Computed values

CaPdGe₃ [P2/m, no. 10] / r2SCAN / imaginary part of the interband dielectric function at 3 eV: 15 / imaginary part of the interband dielectric function at 5 eV: 7.7
Ti₆NS₂ [C2/m, no. 12] / r2SCAN / imaginary part of the interband dielectric function at 0.5 eV: 68 / imaginary part of the interband dielectric function at 0.75 eV: 57 / imaginary part of the interband dielectric function at 1 eV: 45 / imaginary part of the interband dielectric function at 1.25 eV: 35 / imaginary part of the interband dielectric function at 1.5 eV: 30 / imaginary part of the interband dielectric function at 2 eV: 22
PtRh3Se8 [C2/m] / r2SCAN+rVV10 / imaginary part of the interband dielectric function at 3 eV: 15 / imaginary part of the interband dielectric function at 5 eV: 7.1
Sc₂WC₂ [C2/c, no. 15] / r2SCAN / imaginary part of the interband dielectric function at 3 eV: 10 / imaginary part of the interband dielectric function at 5 eV: 8.8
BaPdPtSb₂ [I4/mmm, no. 139] / r2SCAN+rVV10 / imaginary part of the interband dielectric function at 3 eV: 8.7 / imaginary part of the interband dielectric function at 5 eV: 6.7
Ti₂WRh₉ [P4/mmm, no. 123] / r2SCAN / imaginary part of the interband dielectric function at 3 eV: 32 / imaginary part of the interband dielectric function at 5 eV: 7.4
CaPt5Sb2 [Immm] / r2SCAN / imaginary part of the interband dielectric function at 0.5 eV: 62 / imaginary part of the interband dielectric function at 0.75 eV: 50 / imaginary part of the interband dielectric function at 1 eV: 35 / imaginary part of the interband dielectric function at 1.25 eV: 28 / imaginary part of the interband dielectric function at 1.5 eV: 22 / imaginary part of the interband dielectric function at 2 eV: 18
Pt₂Au [I4/mmm, no. 139] / r2SCAN / imaginary part of the interband dielectric function at 0.5 eV: 97 / imaginary part of the interband dielectric function at 0.75 eV: 69 / imaginary part of the interband dielectric function at 1 eV: 53 / imaginary part of the interband dielectric function at 1.25 eV: 39 / imaginary part of the interband dielectric function at 1.5 eV: 29 / imaginary part of the interband dielectric function at 2 eV: 19
CoGe₄ [P3₁21, no. 152] / r2SCAN / imaginary part of the interband dielectric function at 0.5 eV: 34 / imaginary part of the interband dielectric function at 0.75 eV: 33 / imaginary part of the interband dielectric function at 1 eV: 34 / imaginary part of the interband dielectric function at 1.25 eV: 36 / imaginary part of the interband dielectric function at 1.5 eV: 41 / imaginary part of the interband dielectric function at 2 eV: 46
MgHfZr [P4/nmm, no. 129] / r2SCAN / imaginary part of the interband dielectric function at 0.5 eV: 56 / imaginary part of the interband dielectric function at 0.75 eV: 49 / imaginary part of the interband dielectric function at 1 eV: 49 / imaginary part of the interband dielectric function at 1.25 eV: 43 / imaginary part of the interband dielectric function at 1.5 eV: 29 / imaginary part of the interband dielectric function at 2 eV: 24
BaPtBi₃ [Pmn2₁, no. 31] / r2SCAN+rVV10 / imaginary part of the interband dielectric function at 0.5 eV: 64 / imaginary part of the interband dielectric function at 0.75 eV: 37 / imaginary part of the interband dielectric function at 1 eV: 29 / imaginary part of the interband dielectric function at 1.25 eV: 25 / imaginary part of the interband dielectric function at 1.5 eV: 24 / imaginary part of the interband dielectric function at 2 eV: 18
Mg₃AuIn [C2/m, no. 12] / r2SCAN / imaginary part of the interband dielectric function at 0.5 eV: 89 / imaginary part of the interband dielectric function at 0.75 eV: 48 / imaginary part of the interband dielectric function at 1 eV: 33 / imaginary part of the interband dielectric function at 1.25 eV: 26 / imaginary part of the interband dielectric function at 1.5 eV: 24 / imaginary part of the interband dielectric function at 2 eV: 27
LaNiCuIn₂ [P4/nmm, no. 129] / r2SCAN / imaginary part of the interband dielectric function at 3 eV: 7.3 / imaginary part of the interband dielectric function at 5 eV: 6.9
Sc₄CuAu₂Zn [R3̄m, no. 166] / r2SCAN / imaginary part of the interband dielectric function at 3 eV: 8.7 / imaginary part of the interband dielectric function at 5 eV: 7.8
Ca₃Sb₄ [Cmcm, no. 63] / r2SCAN+rVV10 / imaginary part of the interband dielectric function at 0.5 eV: 35 / imaginary part of the interband dielectric function at 0.75 eV: 13 / imaginary part of the interband dielectric function at 1 eV: 13 / imaginary part of the interband dielectric function at 1.25 eV: 22 / imaginary part of the interband dielectric function at 1.5 eV: 23 / imaginary part of the interband dielectric function at 2 eV: 22
Ni₂RhSe₄ [P1̄, no. 2] / r2SCAN / imaginary part of the interband dielectric function at 3 eV: 11 / imaginary part of the interband dielectric function at 5 eV: 5.6
Ba₃Pd₄Ag₂ [C2/m, no. 12] / r2SCAN / imaginary part of the interband dielectric function at 0.5 eV: 9.5 / imaginary part of the interband dielectric function at 0.75 eV: 10 / imaginary part of the interband dielectric function at 1 eV: 9.0 / imaginary part of the interband dielectric function at 1.25 eV: 9.6 / imaginary part of the interband dielectric function at 1.5 eV: 11 / imaginary part of the interband dielectric function at 2 eV: 12
Pd₅Zn₂In [I4/mmm, no. 139] / r2SCAN / imaginary part of the interband dielectric function at 0.5 eV: 56 / imaginary part of the interband dielectric function at 0.75 eV: 35 / imaginary part of the interband dielectric function at 1 eV: 28 / imaginary part of the interband dielectric function at 1.25 eV: 25 / imaginary part of the interband dielectric function at 1.5 eV: 27 / imaginary part of the interband dielectric function at 2 eV: 19
Mg₅Rh₆Bi [Cmmm, no. 65] / r2SCAN / imaginary part of the interband dielectric function at 0.5 eV: 33 / imaginary part of the interband dielectric function at 0.75 eV: 30 / imaginary part of the interband dielectric function at 1 eV: 21 / imaginary part of the interband dielectric function at 1.25 eV: 20 / imaginary part of the interband dielectric function at 1.5 eV: 20 / imaginary part of the interband dielectric function at 2 eV: 17
Sc₆As₃SeS₂ [C2/m, no. 12] / r2SCAN / imaginary part of the interband dielectric function at 3 eV: 7.8 / imaginary part of the interband dielectric function at 5 eV: 8.1
ZrTiPdCu [P4mm, no. 99] / r2SCAN / imaginary part of the interband dielectric function at 3 eV: 13 / imaginary part of the interband dielectric function at 5 eV: 8.3
CaNi₂As₂ [I4/mmm, no. 139] / r2SCAN / imaginary part of the interband dielectric function at 3 eV: 6.9 / imaginary part of the interband dielectric function at 5 eV: 6.9
SrCa2Mg2 [P4/mbm] / r2SCAN / imaginary part of the interband dielectric function at 3 eV: 3.9 / imaginary part of the interband dielectric function at 5 eV: 2.3
Sr₂AuGaN [P2₁/m, no. 11] / r2SCAN / imaginary part of the interband dielectric function at 0.5 eV: 38 / imaginary part of the interband dielectric function at 0.75 eV: 26 / imaginary part of the interband dielectric function at 1 eV: 14 / imaginary part of the interband dielectric function at 1.25 eV: 9.8 / imaginary part of the interband dielectric function at 1.5 eV: 6.0 / imaginary part of the interband dielectric function at 2 eV: 4.5
Sc₈RuAg₂ [C2/m, no. 12] / r2SCAN / imaginary part of the interband dielectric function at 0.5 eV: 52 / imaginary part of the interband dielectric function at 0.75 eV: 47 / imaginary part of the interband dielectric function at 1 eV: 32 / imaginary part of the interband dielectric function at 1.25 eV: 26 / imaginary part of the interband dielectric function at 1.5 eV: 23 / imaginary part of the interband dielectric function at 2 eV: 17
ordered ScIn₀.₇₅Al₀.₂₅ [P4/mmm, no. 123] / r2SCAN / imaginary part of the interband dielectric function at 3 eV: 15 / imaginary part of the interband dielectric function at 5 eV: 11
Ni₂PdGe₂ [Pm, no. 6] / r2SCAN / imaginary part of the interband dielectric function at 3 eV: 12 / imaginary part of the interband dielectric function at 5 eV: 10
Sr₂PdZn₃Ge₄ [P4̄m2, no. 115] / r2SCAN / imaginary part of the interband dielectric function at 0.5 eV: 72 / imaginary part of the interband dielectric function at 0.75 eV: 45 / imaginary part of the interband dielectric function at 1 eV: 41 / imaginary part of the interband dielectric function at 1.25 eV: 18 / imaginary part of the interband dielectric function at 1.5 eV: 9.8 / imaginary part of the interband dielectric function at 2 eV: 8.4
MgPt₆Ga₈ [R3̄, no. 148] / r2SCAN / imaginary part of the interband dielectric function at 3 eV: 17 / imaginary part of the interband dielectric function at 5 eV: 7.8
Fe₂Co₅Ni [I4/mmm, no. 139] / r2SCAN / imaginary part of the interband dielectric function at 3 eV: 16 / imaginary part of the interband dielectric function at 5 eV: 4.7
LaRu₂Ga₂ [I4/mmm, no. 139] / r2SCAN / imaginary part of the interband dielectric function at 0.5 eV: 38 / imaginary part of the interband dielectric function at 0.75 eV: 48 / imaginary part of the interband dielectric function at 1 eV: 32 / imaginary part of the interband dielectric function at 1.25 eV: 32 / imaginary part of the interband dielectric function at 1.5 eV: 20 / imaginary part of the interband dielectric function at 2 eV: 19
Y₄AlSe₂S [P2/m, no. 10] / r2SCAN / imaginary part of the interband dielectric function at 0.5 eV: 21 / imaginary part of the interband dielectric function at 0.75 eV: 22 / imaginary part of the interband dielectric function at 1 eV: 19 / imaginary part of the interband dielectric function at 1.25 eV: 15 / imaginary part of the interband dielectric function at 1.5 eV: 12 / imaginary part of the interband dielectric function at 2 eV: 9.0